{"formula": "GaN(10-10) passivated with a single NH2 on every outermost Ga and a single H on every outermost N", "case": "etch step *Ga + *NH2 + HF(g) + HF(g) → *Ga-F + HF(g) + NH3(g) (HF turning NH2 into NH3, with a second HF as the proton's relay), 0.99 nm² cell", "xc": "r²SCAN+rVV10", "remark": "the saddle covers only a later part of the step; the saddle covers only part of the step; charges from the smooth valence density", "Bader effective charge of the reacting Ga atom at the reaction's saddle point [e]": 1.75, "Bader effective charge of the reacting N atom at the reaction's saddle point [e]": -1.29}